Computed values

[HSE06 on r2SCAN geometries] amorphous In-Ga-Zn-O (In:Ga:Zn = 3:1:1), Zn atom (bonded to 5 O at 1.92 to 2.35 Å), melt-quench model no. 2, without defects (remark: such values missed their lab check; a learned potential made the glass): C_Q (e²qQ/h) of ⁶⁷Zn = -25.8 MHz